monoclinic ZrO2, Cl_O–F_O complex, charge +1, spin 1/2, on the O site with 3 Zr at a mean 2.09 Å and the O site with 3 Zr at a mean 2.09 Å, about C1 symmetry, nucleus: Zr with 5 O at 2.11 to 2.21 Å, 1 F at 2.30 Å and 1 Cl at 2.45 Å, with the most spin by DD-PBE0 on HSE06 geometries (remark: hardly checked against measurements for such a metal; the orbital term is left out, and may be large; the isotropic part lacks core polarization) => ⁹¹Zr anisotropic hyperfine coupling constant b (A∥ = a + 2b) 13.2 MHz